Formula & Space group & Functional & C$_{44}$ [GPa] & ν$_{H}$ & Longitudinal wave speed c$_{L}$ in a polycrystal [km s⁻¹] & S-wave velocity of the polycrystalline material [km s⁻¹] & θ$_{D}$ from the mean sound velocity [K] \\
\hline
Ta$_{2}$SiC & P4/mmm, No. 123 & PET-OMAD-S (machine-learned potential) & 46.37 & 0.320 & 5.302 & 2.727 & 379.1 \\